First-principles data

| compound | space group | functional | enthalpy of formation [eV atom⁻¹] |
|---|---|---|---|
| K2Mg5SnO8 | R-3m | r2SCAN+rVV10 | -2.5 |
| K4Na14Ba9O18 | P4mm | r2SCAN+rVV10 | -1.9 |
| Li3CuS2 | I-42d | HSE06 | -1.2 |
| Zr13Ta3N16 | Pm-3m, cubic | r2SCAN | -1.8 |